DFT results

## MgNb2O2F8 (space group C2/m)
SevenNet-l3i5+D3(BJ) (machine-learned potential) results
average volume per atom: 16.1 Å³/atom

## Mg2ScAg (space group F-43m)
HSE06 hybrid DFT results
N(E) within ~0.2 eV of EF: 0.510 states/eV per atom
average Fermi velocity: 5.140 10⁵ m/s
Hill-averaged shear modulus GH: 31.16 GPa
modulus of elasticity (Hill average): 79.11 GPa
C11: 74.98 GPa
C12: 48.26 GPa

## tetragonal Mg3Y2Sc (space group P4/mmm, #123)
GGA-PBEsol results
incompressibility: 46 GPa

## CsLi2As (space group R-3m)
MACE-MPA-0 (machine-learned potential) results
remark: without LO-TO splitting
top zone-centre optical mode: 414 cm-1

## tetragonal Cu2InAlS4 (space group I-42m, #121)
PET-OMAD-S (machine-learned potential) results
formation enthalpy: -0.67 eV/atom

## monoclinic CaMg3Se4 (space group Cm, #8), at 3 GPa
r2SCAN meta-GGA results
calculated band gap: 2.55 eV

## hexagonal IrPd (space group P-6m2, #187)
r2SCAN meta-GGA results
average volume per atom: 14.6 Å³/atom

## trigonal CoCu2In2 (space group P3m1, #156), at 16 GPa
DFT-LDA results
average volume per atom: 13.9 Å³/atom

## tetragonal HfRh6Ga (space group P4/mmm, #123)
PET-OMat-S (machine-learned potential) results
lowest zone-centre optic mode frequency (negative when imaginary): 100.9 cm-1

## triclinic BaAg2GeSSe3 (space group P1, #1), under uniaxial strain of +1% in the [100] direction
GGA-PBEsol results
average volume per atom: 25.2 Å³/atom

## rhombohedral BaCrF6 (space group R-3, #148)
HSE06 hybrid DFT results
formation enthalpy: -3.21 eV/atom

## Cu4SnBi (space group F-43m)
WC results
average volume per atom: 16.1 Å³/atom

## rock-salt scandium monoselenide, (001) plane strained biaxially by -2%
GGA-PBEsol results
remark: without LO-TO splitting
top zone-centre optical mode: 279 cm-1

## orthorhombic Pt2RhZn (space group Pmm2, #25)
rSCAN results
N(E) within ~0.2 eV of EF: 1.192 states/eV per atom
average Fermi velocity: 2.642 10⁵ m/s

## A15 Cr3Pt
r2SCAN meta-GGA results
a-axis length: 4.637 Å
D_calc: 11.70 g/cm3
mean nearest-neighbor separation: 2.387 Å
shortest center-to-vertex distance in the Cr coordination polyhedron: 2.318 Å
d_max from Cr to its first coordination shell: 2.840 Å
experiment: a = 4.706 Å (A15)

## tetragonal Zn4O3S (space group I-42m, #121), at 12 GPa
r2SCAN+D3(BJ) results
static dielectric constant ε0: 8.4